According to r²SCAN+rVV10, the reaction Ga(CH3)3(g) → Ga(CH3)2* + CH3* (dissociative adsorption) at the two atoms of one dimer (bare As and bare As) on β phase of the clean GaAs(001)-c(4×4) surface (dimer at the centre of its block, simulation cell of 1.28 nm²) has a R(Ga-As) in the transition-state geometry, new bond of 4.17 Å, a R(C-As) in the transition-state geometry, new bond of 2.26 Å, a d(Ga–C) at the TS (bond cleaved) of 2.40 Å and a lower bound on the imaginary frequency of the transition state of 212 cm^-1.